{"formula": "Ru adatom on bare TiN(111), Ti-terminated", "xc": "rev-vdW-DF2", "remark": "the program warned about an electronic state", "shortest adatom–Ti bond length at the global-minimum site [Å]": 2.40, "Δz from the clean surface's topmost atom, at the most stable binding site [Å]": 1.78, "Bader charge in the most favourable adsorption site [e]": -1.09, "magnitude of the Hirshfeld atomic spin population N↑ − N↓ of the adatom at the minimum-energy site [Bohr magnetons]": 0.06}